hydroxylated m-HfO2(-111) with 2.3 terminal and 2.3 bridging OH groups per nm², reaction O-Ta(NtBu)(NEt2)2* + H2O → O-Ta(NtBu)(NEt2)(OH)* + HNEt2 (co-reactant's ligand exchange; following O-H* + Ta(NtBu)(NEt2)3 → O-Ta(NtBu)(NEt2)2* + HNEt2; the grafted Ta is bonded to two O of the surface), 1.31 nm² cell
functional: r2SCAN+rVV10
length of the new Ta-O bond in the product: 2.09 Å